Computed values

| crystal | space group | system | functional | result |
|---|---|---|---|---|
| monoclinic RaMn₂O₃ | C2/m | neutral O self-interstitial, 36 atoms per supercell | DFT (PBEsol) | total spin moment ms of the cell 0.000 Bohr magnetons; maximum local spin moment 3.872 Bohr magnetons |
| (11-20)-oriented hexagonal SrCuGe surface | P6₃/mmc | t_film = 4.1 Å | hybrid DFT (HSE06) | density of electronic states g(E) within roughly 0.2 eV on either side of the Fermi level 0.566 states/eV per atom |
| Co5NiAl6 | Immm | - | v2-sregTM | magnetic moment per atom 0.14 μ_B/atom |
| (110)-oriented orthorhombic YSO surface | Cmce | t_film = 5.1 Å | HISS+SOC | ionization potential 5.78 eV |
| hexagonal Hf₆GaBi₂ | P-62m | - | HSE12s | theoretical band gap 0.00 eV |
| tetragonal Sr₂Ag₄Zn₃In | P-4m2 | neutral Zn on the Ag site (site 2 of 3), 30 atoms per supercell | OFR2 | density of electronic states g(E) within roughly 0.4 eV on either side of the Fermi level 0.476 states/eV per atom |
| hexagonal Mg₃Y₃Au₂Ag | P-62m | - | DFT (PBEsol) | B0 73 GPa |
| Hf2TaNbGe2 | Immm | - | hybrid DFT (HSE06) | density of electronic states g(E) within roughly 0.4 eV on either side of the Fermi level 0.350 states/eV per atom |